Q: What does DFT-PBEsol give for PbWS4 in I41/a?
A: The wavenumber of the lowest-lying optical phonon at the Brillouin zone centre (negative if imaginary) is 35.31 cm^-1.

Q: What does MEAM (force field) give for MgAl2 intermetallic in Fd-3m (under biaxial strain of -0.75% in the (001) plane)?
A: The E_strained − E_unstrained is 0.567 meV per atom and the ⟨σ∥⟩ (tension positive) is -0.643 GPa.

Task: estimate the DFT-PBE result for LiY4Cr3Sn4 in P63mc.
Answer: formation energy -0.35 eV/atom

Task: estimate the DFT (LDA) result for Sn5MgSe6 in P4mm.
Answer: average volume per atom 25.6 Å3/atom